compound, space group, system, theory, remark, "E(q = 0, Req of q = -1) − E(q = 0, Req of q = 0) [eV]", mean number of phonons emitted (Huang–Rhys factor) on relaxing in charge state 0 from the charge -1 geometry, "ħω_eff, charge state q = 0, along the 0/-1 configuration coordinate [meV]", "E(q = -1, Req of q = 0) − E(q = -1, Req of q = -1) [eV]", mean number of phonons emitted (Huang–Rhys factor) on relaxing in charge state -1 from the charge 0 geometry, "ħω_eff, charge state q = -1, along the 0/-1 configuration coordinate [meV]"
3C-SiC, F-43m, "Ag on Si's site, net spin 3 μB at charge 0 and 2 μB at charge -1", HSE06, the spin is unsure; such values missed their lab check, 0.25, 3.9, 53, 0.26, 3.9, 55